Simulation summary

Zn<sub>3</sub>BeSe<sub>4</sub> (space group No. 215) was studied in MPB, on r2SCAN with the gap of HSE06, where its smallest centre-to-centre separation of a waveguide pair at λ = 1310 nm equals 1448 nm. Within r2SCAN+rVV10, CuGeAsTe (space group No. 160) is found to have a ΔE<sub>f</sub> of -0.04 eV atom⁻¹.